First-principles data

Compound	Symmetry	Case	experimental value	Functional	Remark	Result
Ca2IrRh3	R-3m	neutral rhodium on the iridium site (Rh_Ir), 24-atom simulation cell, with respect to the elemental phases	-	PBEsol	-	formation energy 0.1 eV
WMo3S3Se5	P1	neutral selenium vacancy (V_Se) (site 1 of 5), 24-atom simulation cell, with respect to the elemental phases	-	rVV10	-	formation energy 2.8 eV
Y2PdAuAl4	Pm	-	-	PBEsol	-	mean density of states in a window of roughly ±0.4 eV centred on EF 0.305 states/eV per atom
CuInS2	Pna21	(010) surface, 11.6 Å film	CuInS2 (I-42d): ionisation energy 5.05 eV	OFR2	-	ionization potential 5.0 eV
CaPtAs (11-20)	P-6m2	thickness t = 8.4 Å	-	HSE06	-	work function 3.9 eV
Hf2RuPdBi2	Fdd2	-	-	r²SCAN	-	theoretical max. energy gap near EF 0.345 eV; theoretical energy of the lowest unoccupied state relative to the highest occupied state 0.345 eV
URh2Ge2 (100)	P4/nmm	thickness t = 4.1 Å	-	r²SCAN	not the ground state	net magnetization 0.4 μ_B/atom
gamma-WO3	-	substitutional tin impurity at the tungsten site (Sn_W) (site 1 of 2), 1 out of 8	-	r²SCAN	doubtful	substitution energy 6.9 eV
Ag2CdSiS2Se2	C2	Mg substituting for Ag, 1 in 8	-	optB88-vdW	doubtful: it includes the strain energy of another functional's geometry	substitution energy -1.2 eV
Mg7In	C2/m	neutral indium on the magnesium site (In_Mg) (next to 12 Mg), cell size N_atoms = 32	-	HISS	-	mean density of states in a window of roughly ±0.4 eV centred on EF 0.350 states/eV per atom
TaRh (001)	Pmma	thickness t = 9.6 Å	-	PBEsol	-	work function 4.7 eV
Rb2KOCl (110)	Cmcm	thickness t = 11.8 Å	-	r²SCAN	-	surface energy γ 0.3 J m⁻²